optB86b-vdW run on MgP in P-6m2 finished: volume = 18.6 Å³/atom
DFT-PBEsol run on Ba2IrZnO6 in Fm-3m, at 3 GPa (remark: not the ground state; doubtful: two programs disagree under PBEsol) finished: density of states within about 0.2 eV of the Fermi level = 0.400 states/eV per atom, largest spin moment on one atom = 1.068 μB
HSE06+BSE run on LiF in Fm-3m, +0.8% biaxial strain in the (110) plane finished: binding energy of the lowest direct exciton = 2.128 eV, energy of the lowest bright exciton = 9.207 eV, refractive index at 589 nm with excitons = 1.479; vs measured: unstrained LiF (Fm-3m): exciton binding energy 1600 meV, refractive index 1.3832 (at 1500 nm, 296.75 K)
PET-OMat-S (machine-learned potential) run on SnPb in R-3m, No. 166, -3% uniaxial strain along [1-100], other dimensions held (remark: without LO-TO splitting) finished: highest zone-center phonon frequency = 163 cm-1